Calculated properties

According to AMSET without the carriers' screening of phonons (r²SCAN's bands fitted to HSE06's, with spin-orbit coupling), YAgMgTe3 in R3m (temperature: 600, bands: hse06, carriers: electrons, doping: 19) has an AMSET thermopower at n = 10¹⁹ cm⁻³ and T = 600 K of -493 uV/K, a maximum n-type power factor at 600 K (AMSET) of 17.3 μW/(cm K²), a maximum n-type power factor along the best axis at 600 K (AMSET) of 25.9 μW/(cm K²), an n-type power factor anisotropy at 600 K (AMSET, best-axis peak over worst-axis value at the same doping) of 115.1 and a peak n-type ZT at 600 K with an assumed lattice thermal conductivity of 0.72. At the r2SCAN meta-GGA level, SrFe2OS2 in Pmmn shows a crystallographic density D_x of 4.13 g/cm^3, a decomposition energy (negative if stable) of -7 meV atom⁻¹ and an E_coh of 4.79 eV/atom. According to r²SCAN+rVV10, orthorhombic PtGeIrAsS₂ in Pca2₁, #29 has a shear elastic modulus of 105 GPa and an E-modulus of 261 GPa. At the r2SCAN meta-GGA level, orthorhombic Nd₂BeBO₂ in Immm, #71 shows a formation energy from the elements of -1.80 eV/atom. According to strained cells' stresses (r²SCAN+rVV10), tetragonal Zr₂Ni₂InBi in I-42d, #122 (temperature: 900, bands: hse06, carriers: electrons, doping: 19) has a P-wave modulus (AMSET input) of 222 GPa. At the r2SCAN meta-GGA level, tetragonal Ag₃Sb₃Te₂ in P4/mmm, #123 shows an average volume per atom of 25.7 Å³/atom. At the PBEsol, with the gap widened to HSE06's level, trigonal TmTh₂Pt₂AgSn₃ in P3m1, #156 (carriers: holes) (remark: 4f levels left out) shows an ε_∞ (scissor-corrected to the HSE06 gap) of 25.7 and a static dielectric constant ε_0 with a scissor correction to the HSE06 gap of 27.8. According to AMSET without the carriers' screening of phonons (r²SCAN's bands fitted to HSE06's, with spin-orbit coupling), rhombohedral Co₃RhSn₃Ge₃Te₆ in R-3, #148 has a relative contribution of polar optical phonons to electron scattering in the pure crystal at 300 K of 90 %, an n-type power factor anisotropy at 300 K (AMSET, best-axis peak over worst-axis value at the same doping) of 1.2, a maximum n-type power factor along the best axis at 300 K (AMSET) of 31.4 μW/(cm K²), an electrical conductivity at an electron concentration of 10¹⁹ cm⁻³ and 300 K (AMSET) of 43 S/cm and an electron mobility at n = 10¹⁹ cm⁻³ and 300 K (AMSET) of 27 cm² V⁻¹ s⁻¹.